trigonal AlAsIn2P2 (P3m1, trigonal)
functional: r2SCAN
Hill-averaged shear modulus G_H: 36.45 GPa
polycrystalline Young's modulus (Hill): 93.28 GPa
c11: 125.6 GPa
c12: 45.48 GPa
c13: 38.30 GPa

rhombohedral MoO6Ta3 (R3, rhombohedral)
functional: PBEsol
electronic density of states near the Fermi level (within about 0.2 eV): 0.535 states/eV per atom